Simulation summary

GaCu3Mg2 in P4132
functional: r²SCAN
net magnetic moment: 0.00 μB/atom

Cs8Co3FeW3ReN14 in P1
functional: r²SCAN
largest atomic moment: 2.81 μB
lead of parallel spins over the best other order: -118.1 meV per magnetic atom

Zr18Na8N27 in P-3m1
functional: r²SCAN
shear modulus: 79 GPa
Young's modulus: 196 GPa

ordered In0.875Al0.125As in F-43m
functional: r²SCAN+rVV10
volume: 27.4 Å³/atom

Nd6O7Se2 (101) surface in P2/m
functional: r²SCAN
adsorption energy of whole CH4 in r2SCAN: -0.21 eV

AlTi2BaO in P4/nmm
functional: r²SCAN
volume: 18.5 Å³/atom

BiRu3Sb5 (010) surface in Pc
functional: RPBE
adsorption energy of H by RPBE: 0.14 eV

GaInFeO4 in P2/m
functional: r²SCAN+U
formation energy: -1.89 eV/atom

Zr3Sc7K3S15 in Cm
functional: PBEsol
density: 3.22 g/cm³
energy above competing phases: 38 meV/atom
states at Fermi level: 0.27 per eV per atom

InBrCl2 in C2/c
functional: r²SCAN+rVV10
volume: 28.1 Å³/atom

Sc6Sb3N5 in P-3m1
functional: r²SCAN
shear modulus: 51 GPa
Young's modulus: 135 GPa

SnCuKSe3 (001) surface in C2/c, against: TiO2
functional: r²SCAN+rVV10
semilocal ionisation energy: 3.95 eV
semilocal electron affinity: 3.74 eV

V2Mg6O9 in R-3
functional: r²SCAN
remark: the magnetic order is undecided
largest atomic moment: 1.47 μB
magnetisation: 0.00 T

MoIrO6 in P21/c
functional: r²SCAN
largest atomic moment: 0.56 μB
magnetisation: 0.00 T
size of the spin polarisation at Fermi level: 0.00 %
lead of parallel spins over the best other order: -61 meV per magnetic atom

CuMnS2 in Pna21
functional: r²SCAN
net magnetic moment: 1.00 μB/atom

ZrMg6O8 in Fm-3m
functional: HSE06
calculated band gap: 6.21 eV

TiNbO7P in Pc
functional: r²SCAN
formation energy: -2.84 eV/atom

W11Cu21Se2S42 (010) surface in C2
functional: r²SCAN
surface energy: 0.05 J/m2

CaCu3Al2 in Pnma
functional: r²SCAN
bulk modulus: 79 GPa

ScLu4Gd3H8O8 in P-4
functional: r²SCAN
formation energy: -2.42 eV/atom

GaLaSrO4 (130) surface in Cmcm
functional: r²SCAN
surface energy: 1.16 J/m2

K2BaOTe in Imma
functional: HSE06+D3
net magnetic moment: 0.00 μB/atom

V3NiO in Cmcm
functional: r²SCAN
density: 6.68 g/cm³
energy above competing phases: 135 meV/atom
cohesive energy: 5.18 eV/atom
states at Fermi level: 0.64 per eV per atom

ordered Ba0.5Ca0.5S in R-3m
functional: r²SCAN
density: 3.60 g/cm³
cohesive energy: 4.90 eV/atom